We ran DFT-r2SCAN on rhombohedral NiSe and found that its states at the Fermi level is 0.37 per eV per atom.